crystal & space group & functional & remark & result \\
\hline
La2Rh2Zn3 & C2/m & DFT (r2SCAN) & - & elastic constant C46 -7.8 GPa \\
ordered Cs0.4Na0.6I & C2/m & r²SCAN+rVV10 & - & E_hull 33 meV per atom; cohesion energy 2.79 eV/atom; mass per unit volume 3.82 g/cc; formation energy with SOC -1.557 eV/atom \\
Sc2HfCuAu2Zn3 & Amm2 & DFT (r2SCAN) & - & ΔEf -0.5 eV/atom \\
titanium nickel telluride Ti6NiTe2 & P-62m & DFT (r2SCAN) & metallic, and in good metals electrons carry most of the heat & Pugh's ratio B/G 1.87; longitudinal speed of sound 5.87 km s⁻¹; transverse acoustic velocity 3.28 km s⁻¹; Debye sound velocity vD 3.65 km s⁻¹; ΘD 420 K; minimum lattice thermal conductivity κ_min 1.0 W/(m K) \\